When WF6 adsorbed on a full inhibitor layer of acetic acid (bound by AcOH + OH* → C2H3O2* + H2O; 3.4 per nm²), less one molecule per cell, on amorphous SiO2 with 4.1 OH per nm² (1.45 nm² cell, gas at 10 Pa) is calculated with transition-state theory on HSE06-D3(BJ)//r2SCAN+rVV10 (remark: not checked against measurements; one patch of a glass that a learned potential made; the slab has a lower form; with estimated vibrations), the log10 of the equilibrium fractional coverage by the intact molecule, ignoring reactions (400 °C) is -9.3.